DFT results

At the rev-vdW-DF2 level, 4H-silicon carbide in P6$_3$mc (P63mc before relaxation) shows an energy relative to the R3m structure of 0.58 meV/atom.